We ran PBEsol on Ge replacing Cu at the (101)[010] STGB in θ-CuAl2 (0.92 nm² per solute atom) (remark: not checked against measurements; a lower structure of the clean boundary exists) and found that its energy of the solute at its most stable segregation site minus that on a substitutional site in bulk CuAl2 is -0.03 eV. When a substitutional Pd impurity at the Ga site in gallium(III) nitride (GaN) (charge -1, spin 1, about Cs symmetry, nucleus: N with 3 Ga at 1.87 to 1.91 Å and 1 Pd at 2.15 Å, 2.15 Å from the atom with the most spin, mean of 2 alike) is calculated with HSE06, the smallest-magnitude principal value of the ¹⁴N hyperfine tensor is 1.82 MHz, the ¹⁴N principal hyperfine coupling constant (middle by magnitude) is 3.38 MHz, the A(¹⁴N) principal value (largest in magnitude) is 9.28 MHz and the core spin-polarisation contribution to the ¹⁴N Fermi contact term is -2.73 MHz. We ran ωB97M-V/SMD//B3LYP-D4 with no outer waters and a literature proton hydration energy on the aqueous equilibrium [GeF(H2O)2]⁺ + H2O ⇌ [GeF(OH)(H2O)2] + H⁺ (remark: this method missed its lab check; the method's mean absolute error on like measurements is 4.1 log units) and found that its acid dissociation exponent at 25 °C is -3.0 and its standard free energy of reaction (ΔG°_r, 25 °C) is -16.9 kJ mol⁻¹. When N on O's site next to Si on Y's site in cubic Y2O3 [Ia-3] (charge +4, C1 symmetry, local vibrational mode: the 3rd highest of 6) is calculated with r2SCAN (remark: its lab check passed, but had no case like this), the ²⁸Si→³⁰Si isotope shift of the harmonic frequency for the defect's Si atom is -11.0 cm^-1.